DFT results

- ordered Sb₂S₀.₅Se₀.₅Te₂, 2D slab, uniaxially strained by -2% along a shortest lattice vector: HSE06@PBE calculated smallest direct gap 1.203 eV